Computed values

Formula	Symmetry	Functional	Theoretical energy band gap [eV]
S₅Sn₃	Pm	r²SCAN+rVV10	0.00